DFT results

| Formula | Space group | Method | net magnetic moment μ [μB per atom] |
|---|---|---|---|
| Hf2GeO2 | Cmcm, no. 63 | DFT (r2SCAN) | 0.0 |
| BaCuZnGe2 | I-4m2, no. 119 | r2SCAN+rVV10 | 0.0 |